According to PBEsol on HSE06 geometries, a substitutional Cr impurity at the Ga site (Cr<sub>Ga</sub>) in GaN (charge 0, spin 3/2, about C1 symmetry, nucleus: Ga with 4 N at 1.92 to 1.95 Å, 3.23 Å from the atom with the most spin) (remark: the isotropic part lacks core polarization) has a Fermi contact term for ⁶⁹Ga of 46.6 MHz and a dipolar hyperfine coupling T(⁶⁹Ga) (A∥ = A<sub>iso</sub> + 2T) of 1.28 MHz.